Calculated properties

* CrNaP2S7 (C2): PBE0 calculated band gap 3.58 eV
* ordered Na0.5Li0.5CuSe (P4mm), +3% uniaxial strain along [001]: HSE calculated band gap 1.47 eV
* LaYO3 (P-3m1): r²SCAN calculated band gap 4.40 eV
* h-BN (P63/mmc), +1% uniaxial strain along [11-20]: GFN1-xTB (tight binding) calculated band gap 3.32 eV [experimental value: unstrained BN (hexagonal (α-BN), P63/mmc): band gap = 6.0 eV (approximate)]
* ZnNiZr6 (Pm-3), -0.8% uniaxial strain along [111]: GGA-PBEsol calculated band gap 0.00 eV
* InB5As2Sb4 (P3m1): HSE calculated band gap 0.00 eV
* Pb2AsVO6 (Amm2), on the lattice of Pb2SbVO6: SCAN calculated band gap 0.00 eV
* Co2LaBaO6 (P4/mmm), -2% biaxial strain in the (001) plane: GGA-PBEsol calculated band gap 0.00 eV
* IrTi5Hf2Si8 (Pm), +2.4% biaxial strain in the (010) plane: GGA-PBE calculated band gap 0.00 eV
* RuCo2NiSi8 (Cm), +6.75% shear strain between [001] and [010]: DFT-LDA calculated band gap 0.00 eV
* Ga3In2AlAs6 (P31m), +3% shear strain between [11-20] and [0001]: HSE (remark: doubtful: the step to a band edge, which was taken from another method's bands, may not hold here) calculated band gap 0.86 eV
* 10H-SiC (P3m1): rev-vdW-DF2 calculated band gap 2.12 eV [experimental value: SiC (α, P63mc): band gap = 3.02 eV (indirect)]